Simulation summary

When As substituting for Si at the coincidence interface of C54 TiSi2(001) with bcc Ta(110) (substituting on the most open Si site, one solute atom per 1.18 nm², matched at 6:15 surface cells, rotated by 10.7°, Ta strained by 1.6% and 0.2%, with a the shortest axis and c the longest) is calculated with r2SCAN meta-GGA (remark: not checked against measurements; an idealized interface, with no sites tried inside the Ta), the energy change on moving the solute from a substitutional site in bulk TiSi2 to the segregation site is -0.36 eV.
When S substituting for Si at the coincidence interface of C54 TiSi2(001) with Si-terminated 3C-SiC(111) (one solute atom per 0.59 nm², matched at 3:7 surface cells, rotated by 10.7°, SiC strained by 1.6% and 1%, with a the shortest axis and c the longest) is calculated with GGA-PBEsol (remark: not checked against measurements; an idealized interface, with no sites tried inside the SiC), the E_seg at the most stable segregation site, relative to a substitutional site in bulk TiSi2 (negative if bound) is -0.34 eV.